compound  theory  energy from the start [eV]
Si: silicon with 1 C and 2 Si added, structure 416a2b  Ours   (PBEsol)  -0.35
HfO2: the (−111) surface of monoclinic HfO2 with 1 C, 2 F and 3 H added, structure 6802c0  Ours   (PBEsol)  -5.72
SiO2: α-quartz with 2 H added, structure ad3efa  Ours   (PBEsol)  0.20